Simulation summary

We ran DFT-r2SCAN on Pd$_{3}$PbSn$_{5}$ (space group P4/nmm, tetragonal) and found that its crystal density is 8.86 g/cc, its energy above the lowest-energy combination of other phases is 22 meV atom⁻¹ and its total DOS at the Fermi energy is 0.45 per eV per atom.
We ran DFT-r2SCAN on Y$_{3}$SiO$_{5}$N (space group Cmc2$_{1}$, orthorhombic) and found that its crystal density is 4.97 g/cc, its energy above the lowest-energy combination of other phases is 28 meV atom⁻¹ and its cohesive energy E$_{c}$ is 6.95 eV atom⁻¹.